Calculations on neutral Vac_{O} (site 1 of 4) in C1 Na1 Np1 O5 in No. 31 (32-atom cell, from the pure elements) with DFT-PBEsol yield an energy of formation of 4.4 eV. Calculations on neutral Pt_{Rh} (next to 3 Ga, 1 Pt and 8 Rh) in Ga1 Pt1 Rh6 in No. 12 (32-atom cell, from the pure elements) with DFT (r2SCAN) yield an energy of formation of 0.0 eV. With SevenNet-l3i5 (machine-learned potential), we obtain for neutral Nb_{Te} (site 2 of 3) in Ga1 Nb4 Se2 Te6 in No. 44 (26-atom cell, from the pure elements) an energy of formation of 2.7 eV. With DFT (r2SCAN), we obtain for neutral Vac_{Nb} in Nb1 Ti1 Zn2 in No. 123 (32-atom cell, from the pure elements) an energy of formation of 2.2 eV. Calculations on neutral Ca_{i} in Ca1 Y1 Zn10 in No. 47 (24-atom cell, from the pure elements) with DFT-PBEsol yield an energy of formation of 2.4 eV. With DFT (LDA), we obtain for neutral Vac_{Zr} in ordered ZrGe1.5Si0.5N4 in No. 44 (28-atom cell, from the pure elements) (remark: doubtful: it includes the strain energy of another functional's geometry) an energy of formation of 10.8 eV. With DFT-PBEsol, we obtain for neutral In_{i} in In1 Mn1 S3 Ti1 in No. 63 (36-atom cell, from the pure elements) (remark: not the ground state) an energy of formation of 1.8 eV. Calculations on neutral Vac_{Zn} (5-fold site) in Sr3 Y1 Zn4 in No. 123 (32-atom cell, from the pure elements) with PET-OMat-S (machine-learned potential) yield an energy of formation of 1.1 eV. Calculations on a neutral P interstitial in InAl3P2As2 in Pm (32-atom cell, from the pure elements) with DFT (r2SCAN) yield an energy of formation of 2.7 eV. With DFT-PBEsol, we obtain for neutral Cu_{Pt} in Al8 Cu1 Pt1 Rh2 in No. 21 (48-atom cell, from the pure elements) an energy of formation of 1.4 eV. Calculations on neutral Vac_{N} in Al2 In1 N4 Y1 in No. 82 (40-atom cell, from the pure elements) with DFT (r2SCAN) yield an energy of formation of 3.7 eV. Calculations on neutral Vac_{N} in C1 N3 Nb3 Ti1 in No. 221 (32-atom cell, from the pure elements) with DFT (r2SCAN) yield an energy of formation of 2.0 eV. With DFT-PBEsol, we obtain for a neutral Zn-on-Sb antisite in Zn2BiSbO6 in R-3 (40-atom cell, from the pure elements) an energy of formation of 3.9 eV. Calculations on a neutral I-on-Cl antisite in ZrI2Cl in Amm2 (32-atom cell, from the pure elements) with PET-MAD-S 1.6+D3(BJ) (machine-learned potential) yield an energy of formation of 0.8 eV. Calculations on neutral Bi_{Te} (next to 3 Bi) in Bi1 In1 Te3 in No. 2 (30-atom cell, from the pure elements) with r²SCAN+D3(BJ) (remark: doubtful) yield an energy of formation of 1.0 eV. Calculations on neutral Sb_{In} (site 4 of 4) in Cd1 In4 Sb4 Se1 in No. 8 (30-atom cell, from the pure elements) with DFT (r2SCAN) (remark: doubtful: it includes the strain energy of another functional's geometry) yield an energy of formation of 1.9 eV. Calculations on neutral Vac_{F} (4-fold site) in Cs1 F6 Rb1 Te1 in No. 143 (27-atom cell, from the pure elements) with DFT (r2SCAN) yield an energy of formation of 4.2 eV. With DFT-PBEsol, we obtain for neutral Vac_{Al} (site 1 of 2) in Al3 Nb1 Pt12 in No. 123 (32-atom cell, from the pure elements) an energy of formation of 3.8 eV. With PET-OMAD-S (machine-learned potential), we obtain for neutral Vac_{Mo} (site 3 of 3) in Mo5 Nb6 Rh1 in No. 12 (24-atom cell, from the pure elements) an energy of formation of 2.2 eV. Calculations on neutral Vac_{S} (site 3 of 4) in S4 Se6 Sn4 Zr1 in No. 156 (45-atom cell, from the pure elements) with mBEEF (remark: doubtful: it includes the strain energy of another functional's geometry) yield an energy of formation of 1.3 eV. Calculations on a neutral Rh vacancy in CrRh2Se4 in P-1 (28-atom cell, from the pure elements) with DFT-PBEsol yield an energy of formation of 0.3 eV. Calculations on a neutral Ba vacancy in Ba4BiP in P4/mmm (24-atom cell, from the pure elements) with WC (remark: doubtful: it includes the strain energy of another functional's geometry) yield an energy of formation of -0.4 eV. Calculations on neutral H_{i} in I6 Mn1 Sb1 Tl1 in No. 149 (27-atom cell, from the pure elements) with MACE-MPA-0 (machine-learned potential) yield an energy of formation of 1.0 eV. With LAK, we obtain for a neutral O interstitial in MgCdHg2Se4 in P3m1 (32-atom cell, from the pure elements) (remark: doubtful: it includes the strain energy of another functional's geometry) an energy of formation of -0.9 eV. With DFT-PBEsol, we obtain for neutral Rh_{Nb} (8-fold site) in Nb6 Rh1 W1 in No. 139 (32-atom cell, from the pure elements) an energy of formation of -0.5 eV. Calculations on neutral Vac_{Se} in O2 Rb5 Rh1 Se1 in No. 123 (36-atom cell, from the pure elements) with PET-OMat-S (machine-learned potential) yield an energy of formation of 3.9 eV. Calculations on a neutral Ni-on-Zr antisite (site 3 of 3) in Zr5Ni2 in P-1 (28-atom cell, Zr-rich) with SevenNet-l3i5 (machine-learned potential) yield an energy of formation of 1.4 eV. With SevenNet-l3i5 (machine-learned potential), we obtain for a neutral O vacancy (site 1 of 4) in NaCu2H2Se2O10 in C2/m (34-atom cell, from the pure elements) an energy of formation of 3.1 eV. With hybrid DFT (HSE06), we obtain for neutral Cd_{Mg} in ordered Mg0.4Cd0.6S in No. 44 (30-atom cell, from the pure elements) (remark: doubtful: it includes the strain energy of another functional's geometry) an energy of formation of 1.6 eV. With PET-MAD-S 1.6 (machine-learned potential), we obtain for neutral Rh_{i} in Ca2 Ge4 Pd3 Rh1 in No. 115 (40-atom cell, from the pure elements) an energy of formation of 1.1 eV. With TM, we obtain for neutral Vac_{Si} in Al1 Pt5 Si1 in No. 123 (28-atom cell, from the pure elements) (remark: doubtful: it includes the strain energy of another functional's geometry) an energy of formation of 4.8 eV. Calculations on neutral Vac_{Hg} (next to 2 S and 2 Te) in Hg2 Mg1 S1 Te2 in No. 8 (36-atom cell, from the pure elements) with DFT-PBEsol yield an energy of formation of 1.5 eV.